Simulation summary

Task: estimate the optB88-vdW result for ordered Sc<sub>0.5</sub>Ga<sub>0.5</sub>N (R-3m, #166).
Answer: calculated electronic band gap 1.6 eV

Q: What does SCAN give for GeAsO<sub>3</sub> (Fm-3m, #225) (constrained to the PbAsO<sub>3</sub> lattice)?
A: The calculated electronic band gap is 0.7 eV.

Q: What does r2SCAN+rVV10 give for ZrWS<sub>4</sub> (P-6m2, #187)?
A: The calculated electronic band gap is 0.0 eV.

Task: estimate the PBE result for W3Ru3AlSi2 (P-62m) (at 8 GPa).
Answer: calculated electronic band gap 0.0 eV

Task: estimate the PBE result for InGa<sub>2</sub>Al<sub>5</sub>N<sub>8</sub> (P-42m, #111) (ε<sub>biax</sub> = -1.5% in the (001) plane).
Answer: calculated electronic band gap 2.4 eV

Q: What does HSEsol give for Sc2InN3 (P-3m1)?
A: The calculated electronic band gap is 1.5 eV.

Q: What does PBE give for Zn<sub>4</sub>GeSi<sub>3</sub>Sb<sub>8</sub> (P-4, #81)?
A: The calculated electronic band gap is 0.2 eV.

Task: estimate the HSE06@PBE result for NaSnIBr<sub>2</sub> (P4/mmm, #123).
Answer: calculated electronic band gap 0.6 eV

Task: estimate the HSE06 result for In2ScAlO4 (P-3m1).
Answer: calculated electronic band gap 0.0 eV

Task: estimate the revTPSS result for ilmenite cadmium metastannate (R-3, #148).
Answer: calculated electronic band gap 1.2 eV
Experiment gives CdSnO3 (R-3) a band gap of 3.07 eV (ilmenite).

Task: estimate the GW (G0W0@PBE) result for wurtzite zinc selenide (P6<sub>3</sub>mc, #186).
Answer: calculated electronic band gap 2.4 eV
In experiments on it, the band gap is 2.8 eV (wurtzite, 300 K, direct).

Task: estimate the PBEsol result for Ta<sub>3</sub>Ge<sub>2</sub>Si<sub>4</sub> (Fmm2, #42).
Answer: calculated electronic band gap 0.0 eV

Q: What does GLLB-SC give for Zn<sub>3</sub>S<sub>2</sub>Se (C222, #21) (uniaxially strained by +2.4% along [010], zero transverse strain)?
A: The calculated electronic band gap is 1.8 eV.

Task: estimate the PBE result for TiN (titanium nitride) (constrained to the ZrN lattice).
Answer: calculated electronic band gap 0.0 eV
In experiments on unstrained TiN (phase not stated), the band gap is 0 eV (metallic, no gap).

Task: estimate the LDA result for TlAlTe2 (I4/mcm).
Answer: calculated electronic band gap 0.2 eV

Q: What does MS2 give for TlGeI<sub>3</sub> (R3m, #160) (constrained to the CsGeI<sub>3</sub> lattice)?
A: The calculated electronic band gap is 0.9 eV.